[r2SCAN+rVV10] adsorbed HfCl4 on TMS-capped α-cristobalite SiO2(101), 2.4 O-TMS/nm² and 2.4 OH/nm², adsorbed as the whole molecule, 0.61 per square nanometre (remark: not checked against measurements; distant slab atoms move, so it may depend on the cell's size; one of several forms of this termination): binding energy to the surface (negative if bound) = -0.98 eV
[r2SCAN+rVV10] RuO4/Si(111):H, with each top-layer Si bonded to a single H, adsorbed as the whole molecule, 0.87 per square nanometre (remark: not checked against measurements; at best metastable, as a reacted form is lower in r2SCAN+rVV10; a bond of the surface opens): binding energy to the surface (negative if bound) = -2.60 eV
[rev-vdW-DF2//r2SCAN+rVV10] HfCp2Cl2 adsorbed on amorphous HfO2 with 6.7 OH per nm², coverage 0.84 per nm², intact (remark: not checked against measurements; one small patch, and a learned potential made the glass): binding energy to the surface (negative if bound) = -1.17 eV